First-principles data

| Formula | Space group | System | Functional | Remark | Result |
|---|---|---|---|---|---|
| wurtzite AlN | P63mc, No. 186 | O at the N position adjacent to Sc at the Al position (ON–ScAl), in its lowest form at each charge | DD-r²SCAN | not checked against measurements | relaxation volume for q = -1, E_F at the VBM 12.4 Å^3; relaxation volume in charge state -1 with the Fermi level at the conduction band minimum 5.4 Å^3; change in formation energy per unit tensile biaxial strain in the (001) plane for charge state -1 with the Fermi level at the valence band maximum -309 meV/%; rate of change of the formation energy with uniaxial-stress tensile strain along [100], q = -1, Fermi energy at the valence band edge, lowest value over orientations -118 meV/%; formation energy change per unit tensile strain under [100] uniaxial stress, highest value over orientations, q = -1, E_F at the valence band maximum -106 meV/% |
| α-Al2O3 | - | C at the O position adjacent to Hf at the Al position (CO–HfAl), in its lowest form at each charge | r²SCAN | not checked against measurements | relaxation volume ΔV_rel of the 0 charge state 15.3 Å^3 |
| 4H-SiC | - | Al at the Si position adjacent to a native C interstitial (Al_Si–C_i), in its lowest form at each charge | r²SCAN | not checked against measurements | relaxation volume for q = +1, E_F at the VBM 14.1 Å^3; relaxation volume in charge state +1 with the Fermi level at the conduction band minimum 14.5 Å^3; change in formation energy per unit tensile biaxial strain in the (001) plane for charge state +1 with the Fermi level at the valence band maximum -317 meV/%; rate of change of the formation energy with uniaxial-stress tensile strain along [100], q = +1, Fermi energy at the valence band edge, lowest value over orientations -129 meV/%; formation energy change per unit tensile strain under [100] uniaxial stress, highest value over orientations, q = +1, E_F at the valence band maximum -125 meV/% |